DFT results

Within r2SCAN+rVV10, CsTi₂Sb₂H (space group P4/mmm) is found to have a largest atomic moment of 0.44 μB, a magnetisation of 0.00 T, a size of the spin polarisation at Fermi level of 0.0 % and a lead of parallel spins over the best other order of -34 meV per magnetic atom. Y₂ScSi₂ (space group P4/mbm) was studied in r2SCAN, where its largest atomic moment equals 0.18 μB, its magnetisation equals 0.06 T and its size of the spin polarisation at Fermi level equals 14 %. Within r2SCAN, ScTaSn (space group I4/mmm) (remark: the magnetic order is undecided) is found to have a largest atomic moment of 0.09 μB, a magnetisation of 0.04 T, a size of the spin polarisation at Fermi level of 10 % and a lead of parallel spins over the best other order of 1 meV per magnetic atom. Within r2SCAN+rVV10, Cd₃MnS₄ (space group P3m1) is found to have a largest atomic moment of 4.21 μB, a magnetisation of 0.00 T and a lead of parallel spins over the best other order of -74 meV per magnetic atom. NiAs-type vanadium monotelluride was studied in r2SCAN+rVV10, where its largest atomic moment equals 2.51 μB, its magnetisation equals 0.00 T and its lead of parallel spins over the best other order equals -164 meV per magnetic atom. Within r2SCAN, Li5SrPt (space group P4/mmm) is found to have a largest atomic moment of 0.04 μB, a magnetisation of 0.02 T, a size of the spin polarisation at Fermi level of 10 % and a lead of parallel spins over the best other order of 4 meV per magnetic atom. VIrSi (space group Pnma) was studied in r2SCAN, where its largest atomic moment equals 1.80 μB, its magnetisation equals 0.00 T, its size of the spin polarisation at Fermi level equals 0.0 % and its lead of parallel spins over the best other order equals -110 meV per magnetic atom. La₂Mg₃Zn (space group P6₃/mmc) was studied in r2SCAN (remark: the magnetic order is undecided), where its largest atomic moment equals 0.10 μB, its magnetisation equals 0.04 T, its size of the spin polarisation at Fermi level equals 7 % and its lead of parallel spins over the best other order equals 2.6 meV per magnetic atom. Within r2SCAN+rVV10, MgMnI₆ (space group R3) is found to have a largest atomic moment of 3.57 μB, a magnetisation of 0.12 T and a lead of parallel spins over the best other order of 8 meV per magnetic atom. BaCrH₃ (space group Pm3̄m) was studied in r2SCAN+rVV10, where its largest atomic moment equals 3.22 μB, its magnetisation equals 0.79 T, its size of the spin polarisation at Fermi level equals 3 % and its lead of parallel spins over the best other order equals 132.5 meV per magnetic atom. Within r2SCAN, Ca₂Ni₂H₃ (space group R3̄m) (remark: the magnetic order is undecided) is found to have a largest atomic moment of 0.07 μB, a magnetisation of 0.02 T, a size of the spin polarisation at Fermi level of 2 % and a lead of parallel spins over the best other order of 1 meV per magnetic atom. V₂B₂C (space group R3̄m) was studied in r2SCAN, where its largest atomic moment equals 0.39 μB, its magnetisation equals 0.00 T, its size of the spin polarisation at Fermi level equals 0.0 % and its lead of parallel spins over the best other order equals -6 meV per magnetic atom. Within r2SCAN, Mn2AgHg (space group Fm-3m) is found to have a largest atomic moment of 4.25 μB, a magnetisation of 0.00 T, a size of the spin polarisation at Fermi level of 0.0 % and a lead of parallel spins over the best other order of -39 meV per magnetic atom. Within r2SCAN, TbFeN2 (space group P4/mmm) (remark: 4f moments left out) is found to have a largest atomic moment of 2.24 μB, a magnetisation of 0.00 T, a size of the spin polarisation at Fermi level of 0.0 % and a lead of parallel spins over the best other order of -173 meV per magnetic atom. Within r2SCAN+rVV10, Cu₄SeCl₄ (space group I4̄) (remark: the magnetic order is undecided) is found to have a largest atomic moment of 0.19 μB, a magnetisation of 0.08 T, a size of the spin polarisation at Fermi level of 17 % and a lead of parallel spins over the best other order of 2.5 meV per magnetic atom. Within r2SCAN, Li₂SrNi₂P₂ (space group R3̄m) (remark: the magnetic order is undecided) is found to have a largest atomic moment of 0.17 μB, a magnetisation of 0.04 T, a size of the spin polarisation at Fermi level of 41 % and a lead of parallel spins over the best other order of 2 meV per magnetic atom.